Simulation summary

r2SCAN-D4//ωB97X-D3(BJ) run on the gas-phase ligand exchange MoO2Br2 + SiH2Cl2 → MoH(O)2Br + SiHBrCl2 (remark: not checked against measurements) finished: activation enthalpy ΔH‡ at 298 K for the singlet pathway from isolated reactants = 100.6 kJ/mol
optB88-vdW//rev-vdW-DF2 run on CH3I(ads) on Al-terminated CuAl2(001), θ phase (remark: the same calculation in rev-vdW-DF2 missed its lab check on binding energies) finished: adsorption Gibbs free energy ΔG_ads(T, p) at T = 200 °C and p = 10 Pa, harmonic approximation = 0.52 eV, adsorption Gibbs free energy ΔG_ads(T, p) at T = 300 °C and p = 10 Pa, harmonic approximation = 0.73 eV, adsorption Gibbs free energy ΔG_ads(T, p) at T = 400 °C and p = 10 Pa, harmonic approximation = 0.93 eV
r2SCAN+SOC + Boltzmann transport with a constant mean free path run on Pd3Bi2S2 (C2/m), r2SCAN structure, axes c < b < a (remark: not checked against measurements) finished: [ρ(B) − ρ(0)]/ρ(0) (orbital, B ⊥ J, mean of three axes, Bλ = 100 T nm) = 1.1 %, [ρ(B) − ρ(0)]/ρ(0) (orbital, B ⊥ J, mean of three axes, Bλ = 1000 T nm) = 45 %, orbital LMR at B × MFP = 100 T nm (mean of three axes) = 0.60 %, orbital LMR at B × MFP = 1000 T nm (mean of three axes) = 14 %
transition-state theory on r2SCAN+rVV10 run on Ge(100)-(2×1), with one Cl on each dimer atom, etch step Cl2(g) → Cl (on its neighbour Ge) + Cl (on the site's own Ge), with the surface's Ge-Ge (the named bond) parted (the first reaction of Cl2 near the Ge-Ge back bond of (*Ge)2GeCl2; once the site has reacted with 1 Cl2), 1.28 nm² cell (remark: this method missed its lab check on barriers; another bond may react more easily; includes the strain of a crowded layer) finished: log10 of the rate per vacant site in s⁻¹ for barrier crossing from the gas phase, 1 Torr and 25 °C = -1.3, log10 of the rate per vacant site in s⁻¹ for barrier crossing from the gas phase, 1 Torr and 250 °C = 0.4, log10 of the rate per vacant site in s⁻¹ for barrier crossing from the gas phase, 1 Torr and 600 °C = 1.4, common logarithm of the elementary-step rate constant in s⁻¹ at 25 °C, referenced to the adsorbed state = 4.9, common logarithm of the elementary-step rate constant in s⁻¹ at 250 °C, referenced to the adsorbed state = 7.8
hybrid DFT (HSE06) run on rhombohedral GaInO4Zn (R3m, No. 160), germanium-on-zinc substitution (Ge_Zn) (remark: a further charge may be stable) finished: highest stable charge state = 2 e, lowest stable net charge = 0.00 e
ωB97M-V without VV10//ωB97X-D3(BJ) run on gaseous Fe(CO)3(NH3), name: amminetricarbonyliron finished: μ = 6.76 D
PBE0-D3(BJ)/SMD//B3LYP-D4 with no outer waters run on aqueous-phase conversion of [Ru(H2O)6]³⁺ to [Ru(SO4)(H2O)5]⁺ by uptake of SO4²⁻ and loss of H2O, ligand, in any protonation state: sulfate (remark: the same calculation in ωB97M-V/SMD missed its lab check; the method's mean absolute error on like measurements is 8.8 log units) finished: log₁₀ K_bind (25 °C) = 22.0
scalar-relativistic MP2 run on single gas-phase pair of neutral Al and Mo atoms, lowest state found, referenced to the free atoms (remark: not checked against measurements) finished: interatomic potential energy U(r) at r = 2.2 Å = -0.457 eV, interatomic potential energy U(r) at r = 2.4 Å = -0.782 eV
HISS run on regular Al-O bond near the interface of amorphous Al2O3 on β-Ga2O3(-201), 1.7 Å into the amorphous Al2O3 from interface 1, total charge 0, reaction: among the atoms of Al-O + H2, a step that breaks Al-O and forms Al-H (remark: one path at one site in one model; a more direct path may be much lower; an end point may not be fully relaxed; the path dips below its start; not checked against measurements) finished: ΔE‡ (forward) = 0.22 eV
ωB97M-V//ωB97X-D3(BJ) run on product adduct in the gas-phase ligand-exchange reaction of HfF4 with SiH2Cl2 to give HfClF3 and SiH2ClF, singlet state (remark: not checked against measurements) finished: enthalpy change from the free reactants at 298 K = -59.5 kJ/mol
TASK on r2SCAN+rVV10 geometries run on W-site-doped 2H-WSe2 (P63/mmc) with an atomic ratio Nb/(W + Nb) of 2% (3.2×10²⁰ cm⁻³), ordered uncharged dopants in a bulk layered crystal, r2SCAN+rVV10-optimized lattice of the undoped material, spin-orbit effects ignored (remark: not checked against measurements) finished: p/NA = 1
transition-state theory on rev-vdW-DF2//r2SCAN+rVV10 run on β-Si3N4(0001) terminated with 6.0 NH2/nm² and 6.0 NH/nm², etch step (*N)2(*NH)Si(NH2) + HI(g) → (*N)2(*NH)SiI + NH3(g) (HI replacing NH2), simulation cell with a 1.50 nm² cross-section parallel to the surface (remark: r2SCAN+rVV10 missed its lab check on barriers; a higher saddle may lie on the way; the saddle covers only a later part of the step; the saddle may be that of another motion) finished: log10 of the rate per vacant site in s⁻¹ for barrier crossing from the gas phase, 1 Torr and 25 °C = -11.2, log10 of the rate per vacant site in s⁻¹ for barrier crossing from the gas phase, 1 Torr and 250 °C = -5.0, log10 of the rate per vacant site in s⁻¹ for barrier crossing from the gas phase, 1 Torr and 600 °C = -1.7, lg k from the beginning of the path, k in s⁻¹, at 25 °C = -16.6, lg k from the beginning of the path, k in s⁻¹, at 250 °C = -3.5, lg k from the beginning of the path, k in s⁻¹, at 600 °C = 3.5
DFT (r2SCAN) run on diffusion of Al along the Σ11 (113)[1-10] symmetric tilt GB in fcc Cu (remark: this method missed its lab check) finished: relative stability of substitutional Al (energy above the lowest-energy Al state there) = 0.00 eV, relative energy of the substitutional Al–vacancy pair on Cu sites, referenced to the most stable Al state there = 0.97 eV, relative energy of the Al interstitial or interstitialcy, referenced to the most stable Al state there = 2.03 eV
HSE06 ΔSCF on r2SCAN+rVV10 geometries run on surface-hydroxylated anatase TiO2(001) (4.7 OH_t/nm²), C atom (in C6H19N2Si, which has no bond to the surface; bonded to 3 H and N; C-N 1.46 Å) of reacted SiMe2(NMe2)2 (turned into C6H19N2Si (with H from the slab, with no bond to the surface)), adsorbate coverage of 0.78 per nm² (remark: not checked against measurements; the real surface's full reconstruction is left out; other products may be lower) finished: ΔBE(C 1s) relative to C bonded to 3 H and 1 N in Me2Si(NMe2)2(g) = 0.17 eV
RPBE run on B occupying Si sites at the coincidence-lattice interface of tetragonal MoSi2(110) against Ti-terminated TiN(111), area per solute 0.71 nm², supercell with 4:9 surface cells, rotation angle 0.1°, in-plane strains in TiN of 0.9% and 0.6% (remark: the same calculation in r2SCAN missed its lab check; an idealized interface, with no sites tried inside the TiN; the conductor would break within itself first) finished: Rice-Wang strengthening energy per solute atom (positive = strengthening, negative = embrittling), solute remaining on the TiN surface = 1.06 eV
harmonic transition-state theory on RPBE//rev-vdW-DF2 run on SiClN(CH3)2* → N(CH3)2* + SiCl* reaction on silicon-terminated PtSi(011) (axes b < a < c) finished: lg(k_fwd/s⁻¹) at 200 °C = 6.9, lg(k_fwd/s⁻¹) at 300 °C = 8.0, lg(k_fwd/s⁻¹) at 400 °C = 8.8, 300 °C reverse rate constant per site at unit coverages, log10(k/s⁻¹) = 4.7
harmonic transition-state theory on r2SCAN+rVV10//rev-vdW-DF2 run on reaction AlH2(CH3CH(CH3)O)* → AlH2* + CH3CH(CH3)O* on Al-terminated γ-TiAl(110) (remark: the same calculation in rev-vdW-DF2 missed its lab check on barriers; the slab's lower magnetic state isn't used) finished: lg(k_fwd/s⁻¹) at 200 °C = 6.3, lg(k_fwd/s⁻¹) at 300 °C = 7.4, lg(k_fwd/s⁻¹) at 400 °C = 8.2, 300 °C reverse rate constant per site at unit coverages, log10(k/s⁻¹) = 10.1, log10 of the reaction probability per incident gas molecule at 300 °C = 0.0
DFT (PBEsol) run on polar orthorhombic (Pca21) HfO2 with Bi on 6.25% of the cation sites and compensating vacancies on 1.56% of the O sites, stress-free, one quasi-random Hf30Bi2O63 cell (remark: not checked against measurements) finished: calculated bandgap energy (counting any defect levels) = 2.6 eV
DD-PBE0 on HSE06 geometries run on diamond cubic Si (Fd-3m), interstitial Al, charge +2, spin 1/2, about Td symmetry, nucleus: Si with 4 Si at 2.35 to 2.36 Å, 4.85 Å from the atom with the most spin, mean of 4 alike finished: Voronoi spin population of the atom = 0.050 electrons
PBE0-D3(BJ)//ωB97X-D3(BJ) run on dissociation of gaseous (CF3)2C=CH2 into (CF3)2CCH and H, parent molecule: hexafluoroisobutene (remark: not checked against measurements) finished: dissociation energy at 0 K = 4.71 eV
r2SCAN+rVV10 run on wurtzite-type GaN with zinc substituted on 4.17% and tantalum on 2.08% of the cation sites, zero pressure, single Ga45Zn2TaN48 SQS realization, uniform (no nucleation or domain walls) switching through the layered hexagonal structure (remark: not checked against measurements) finished: polarization switching barrier = 443.6 meV per formula unit, end-point energy difference of the switching path (final minus initial) at fixed dopant arrangement = 0.7 meV per formula unit, c-axis spontaneous polarization, half the polarization change on switching = 133.1 μC/cm²
DFT (r2SCAN) run on interstitial hydrogen near the interface between amorphous HfO2 and the underlying amorphous InGaZnO4, 3.7 Å from interface 2 in a-HfO2, bonded to 1 O for q = +1 and to 2 Hf for q = -1 (remark: one site in one model; one charge is only metastable; its depth differs with its charge; the same calculation in HSE06 missed its lab check) finished: Fermi level above the amorphous InGaZnO4 VBM at which charge states +1 and -1 have equal formation energy = 2.90 eV
DD-PBE0 on HSE06 geometries run on m-HfO2, titanium-on-hafnium substitution (Ti_Hf), charge +1, spin 1/2, about C1 symmetry, nucleus: Ti with 7 O at 1.88 to 2.24 Å, part of the defect, 2.07 Å from the atom with the most spin (remark: transition-metal guests' couplings missed their lab check; much of the isotropic part may be the PAW potential's error; the orbital term is left out, and may be large) finished: isotropic hyperfine parameter a for ⁴⁷Ti = 3.11 MHz
rev-vdW-DF2 run on isolated Ag atom adsorbed on the basal plane of single-layer 1T-HfS2, unreacted on the surface (remark: the same calculation in r2SCAN+rVV10 missed its lab check) finished: Eb = E_slab + E_atom − E_slab+atom = 1.31 eV